Calculated properties

formula & symmetry & functional & compression modulus [GPa] \\
\hline
Y$_8$C$_3$OS$_4$ & R$\bar{3}$m & r²SCAN & 113 \\
TiCoPd & C2/m & r²SCAN & 169 \\